Computed values

crystal	system	method	remark	force pulling the departing fragment back (at 136.15 fs) [eV/Å]	force pulling the departing fragment back (at 196.42 fs) [eV/Å]	force pulling the departing fragment back (at 253.88 fs) [eV/Å]
unterminated amorphous HfO2	recoil ejection of Hf from the surface, kick along the outward normal to the Hf atom, which has 5 Hf-O bonds to the surface and lies 1.85 Å below the highest atom, 1.19 nm² cell at 0 K, one trajectory after a recoil of 19.41 eV, the departing fragment being the kicked atoms with any ligands that hung on them, less any that have broken away	r²SCAN molecular dynamics	may be off, as the trajectory didn't conserve energy well; a learned potential made the glass	3.99	-1.81	1.49